Compound	Symmetry	System	Method	Remark	Result
CoFe₄Pt₃	I4/mmm, no. 139	(100)-oriented surface, 9.4-Å-thick slab	DFT-PBEsol	-	DOS within ~0.2 eV of E_F 0.953 states/eV per atom; spin polarisation of the electronic states near the Fermi level -56.69 %; largest local spin magnetic moment μ_spin 3.050 μB
IrRu₅	P-62m, no. 189	(10-10)-oriented surface, 12.1-Å-thick slab	hybrid DFT (HSE06)	-	DOS within ~0.2 eV of E_F 0.945 states/eV per atom
AlBaMgPt₂	I-4m2, no. 119	-	hybrid DFT (HSE06)	-	DOS within ~0.2 eV of E_F 0.385 states/eV per atom
Sc₄Zr₅	I4/mmm, no. 139	(101)-oriented surface, 8.1-Å-thick slab	WC	-	DOS within ~0.2 eV of E_F 1.421 states/eV per atom
vanadium (V)	Pm-3n, no. 223	(001)-oriented surface, 6.5-Å-thick slab	r2SCAN+D3(BJ)-ATM	-	DOS within ~0.2 eV of E_F 1.456 states/eV per atom
MgPd₂Sr	R-3m, no. 166	-	r2SCAN+rVV10	-	DOS within ~0.2 eV of E_F 0.385 states/eV per atom; average v_F 6.367 10⁵ m/s
LaNNiSi	P4/nmm, no. 129	(100)-oriented surface, 3.8-Å-thick slab	optB86b-vdW	-	DOS within ~0.2 eV of E_F 0.346 states/eV per atom
Bi₄Pt₃Te₂	P31m, no. 157	(10-10)-oriented surface, 12.2-Å-thick slab	DFT-PBEsol	-	DOS within ~0.2 eV of E_F 0.472 states/eV per atom
Hf₂S₆V	R-3, no. 148	two-dimensional structure, 1-layer-thick film	rVV10	-	DOS within ~0.2 eV of E_F 0.516 states/eV per atom; spin polarisation of the electronic states near the Fermi level 99.27 %; largest local spin magnetic moment μ_spin 1.047 μB
HfNb2B4	Immm	-	DFT (LDA)	-	DOS within ~0.2 eV of E_F 0.160 states/eV per atom
O₈Ru₃Sr₂	C2/m, no. 12	(110)-oriented surface, 10.8-Å-thick slab	AM05	-	DOS within ~0.2 eV of E_F 0.717 states/eV per atom; spin polarisation of the electronic states near the Fermi level -6.65 %; largest local spin magnetic moment μ_spin 0.579 μB
Mg₂Sn₅	P4/mbm, no. 127	(100)-oriented surface, 10.4-Å-thick slab	hybrid DFT (HSE06)	doubtful	DOS within ~0.2 eV of E_F 0.391 states/eV per atom
La₃P₂S	P-3m1, no. 164	(11-20)-oriented surface, 10.5-Å-thick slab	DFT-PBEsol	-	DOS within ~0.2 eV of E_F 0.243 states/eV per atom
Y2Au	Pnma	(010) surface, 14.7 Å film	DFT-PBEsol	-	DOS within ~0.2 eV of E_F 1.055 states/eV per atom
Ca₂Ga₆La	P6/mmm, no. 191	-	WC	-	DOS within ~0.2 eV of E_F 0.520 states/eV per atom
InPd₃Sn₂	Cmcm, no. 63	(100)-oriented surface, 12.2-Å-thick slab	SOGGA	-	DOS within ~0.2 eV of E_F 0.494 states/eV per atom
Co₂Ga₅Sr	Immm, no. 71	(100)-oriented surface, 4.0-Å-thick slab	DFT (r2SCAN)	-	DOS within ~0.2 eV of E_F 0.491 states/eV per atom
PdRhSc₂	P4/mmm, no. 123	(110)-oriented surface, 4.5-Å-thick slab	DFT-PBEsol	-	DOS within ~0.2 eV of E_F 0.628 states/eV per atom
Co₂PdSi₂	P4/mbm, no. 127	-	vdW-DF-C09	-	DOS within ~0.2 eV of E_F 0.541 states/eV per atom
GaNi₄Pt₄	-	(100)-cut slab, slab thickness of about 8 Å, surface indexed in the ordered cell	MS1	-	DOS within ~0.2 eV of E_F 0.688 states/eV per atom; spin polarisation of the electronic states near the Fermi level -34.33 %; largest local spin magnetic moment μ_spin 0.867 μB
AgPd₂Sb	-	(110)-cut slab, thickness ≈ 9 Å, indices referred to the ordered cell, Au substituted for the outermost Ag	DFT (r2SCAN)	-	DOS within ~0.2 eV of E_F 0.482 states/eV per atom
Ni₂Sc₂Zn	Immm, no. 71	(010)-oriented surface, 5.1-Å-thick slab	DFT (r2SCAN)	-	DOS within ~0.2 eV of E_F 0.965 states/eV per atom
HfNbZr₃	-	(010)-cut slab, thickness ≈ 14 Å, indices referred to the ordered cell, Ti substituted for the outermost Zr	DFT (r2SCAN)	-	DOS within ~0.2 eV of E_F 1.338 states/eV per atom
LaRhSi	P2₁3, no. 198	(001)-oriented surface, 9.5-Å-thick slab	r2SCAN+D3(BJ)+SOC	-	DOS within ~0.2 eV of E_F 0.704 states/eV per atom